{"formula": "Co3NiSi8", "sg": "Pm-3m", "xc": "PBEsol", "remark": "doubtful", "mixing energy relative to CoSi2 and NiSi2 in the Fm-3m structure [meV/atom]": -23.39}